[r2SCAN] amorphous InGaZnO4 of low density (5.24 g/cm³), O atom (bonded to 2 Ga and 1 Zn; 1.83 Å from the defect) at interstitial H (charge +1; as a hydroxyl; nearest metals In at 2.6 Å, Zn at 2.6 Å, Ga at 2.7 Å, In at 2.8 Å and Zn at 2.8 Å) (remark: such values missed their lab check; a learned potential made the glass): ¹⁷O quadrupolar coupling constant C_Q = 3.48 MHz, EFG tensor asymmetry = 0.31